ordered Sn0.75Si0.25O2 (space group R-3, rhombohedral), +2.4% biaxial strain parallel to (0001) | DFT (PBEsol) | out-of-plane strain normal to (0001): -1.212 %
magnesium germanium nitride (MgGeN2) (space group P3m1, trigonal), +1% biaxial strain parallel to (0001) | DFT (PBE) | out-of-plane strain normal to (0001): -0.449 %